Cu1 S4 Ti2 (space group I4_1/amd, No. 141), point defect Al_Cu, site fraction 1/4 by DFT-PBE (remark: doubtful: it includes the strain energy of another functional's geometry) → ΔE_sub -0.85 eV